First-principles data

Calculations on InGaAl6As8 (Imm2) with DFT (PBE) (remark: doubtful: it includes the strain energy of another functional's geometry) yield an energy of mixing from GaAl3As4 and InAl3As4 in the Amm2 structure of 1.422 meV/atom.